DFT results

AlN in P63mc, ordered alloy with B on 1 of 4 Al sites, wurtzite structure, neutral Al3BN4 cell of symmetry Cm, B fills whole (0001) planes, in shear on (10-10) along [-12-10], other stresses relaxed by r2SCAN (remark: the cell distorts with no load, and only one orientation of that was followed; B has broken a bond, so the cell is no longer wurtzite) -> strain normal to the plane (at 1.4% shear strain) 0.0 %, strain normal to the plane (at 3.5% shear strain) 0.1 %, strain normal to the plane (at 7% shear strain) 0.3 %, strain normal to the plane (at 10.5% shear strain) 0.6 %, strain normal to the plane (at 14% shear strain) 0.9 %, strain normal to the plane (at 17.5% shear strain) 1.2 %
AlAs in F-43m, biaxial tension, ε_xx = ε_yy, σ_zz = 0, z ⊥ (111) by r2SCAN -> strain normal to the plane (at 0.8% biaxial strain) -0.4 %, strain normal to the plane (at 2% biaxial strain) -0.9 %, strain normal to the plane (at 4% biaxial strain) -1.8 %, strain normal to the plane (at 6% biaxial strain) -2.5 %, strain normal to the plane (at 8% biaxial strain) -3.3 %, strain normal to the plane (at 10% biaxial strain) -3.9 %
GaN in P63mc, ordered alloy with In on 1 of 4 Ga sites, wurtzite-derived Ga3InN4 cell in P3m1, no net charge, (0001) planes fully occupied by indium, shear loading along [-12-10] on (10-10), relaxed so that only the applied shear stress remains by r2SCAN -> strain normal to the plane (at 1.4% shear strain) 0.0 %, strain normal to the plane (at 3.5% shear strain) 0.1 %, strain normal to the plane (at 7% shear strain) 0.4 %, strain normal to the plane (at 10.5% shear strain) 0.8 %, strain normal to the plane (at 14% shear strain) 1.4 %, strain normal to the plane (at 17.5% shear strain) 2.0 %
ScN in Fm-3m, under (110)[1-10] shear, all other stress components relaxed by r2SCAN (remark: past the first instability in r2SCAN) -> strain normal to the plane (at 7% shear strain) 0.5 %, strain normal to the plane (at 10.5% shear strain) 1.2 %, strain normal to the plane (at 14% shear strain) 2.1 %, strain normal to the plane (at 17.5% shear strain) 3.2 %, strain normal to the plane (at 21% shear strain) 4.5 %, strain normal to the plane (at 24.5% shear strain) 5.9 %
Pd2Al3 in P-3m1, D5₁₃, shear plane (0001), shear direction [-12-10], other five stress components held at zero by r2SCAN (remark: the indices depend on the axes' setting, which may be turned 180° about c from the usual one) -> strain normal to the plane (at 18.4% shear strain) -1.4 %, strain normal to the plane (at 18.8% shear strain) -1.5 %, strain normal to the plane (at 19.2% shear strain) -1.9 %, strain normal to the plane (at 21% shear strain) -6.8 %
GaSb in F-43m, (111)[11-2] shear superimposed on a constant hydrostatic tensile stress of 2 GPa, other stress components relaxed, stress and strain relative to the hydrostatic state by r2SCAN -> strain normal to the plane (at 42% shear strain) -1.5 %, strain normal to the plane (at 45.5% shear strain) -2.0 %